Calculated properties

Formula & Symmetry & Functional & Fraction of the positive expansion contribution compensated by NTE modes (mode Grüneisen parameter γ$_{i}$ < 0) at room temperature, calculated with HSE06 [%] \\
\hline
K$_{4}$Zn$_{3}$F$_{10}$ & I4/mmm, #139 & first-order quasi-harmonic phonons in HSE06 (with r²SCAN's k-mesh correction) & 0.00 \\